Calculated properties

m-zirconia, osmium-on-zirconium substitution, charge -3, spin 1/2, about C1 symmetry, nucleus: Zr with 7 O at 2.10 to 2.25 Å, 2.9 Å from the atom with the most spin
functional: PBEsol on HSE06 geometries
remark: not checked against measurements; this charge is never the stable one
quadrupolar coupling constant of ⁹¹Zr: -29.0 MHz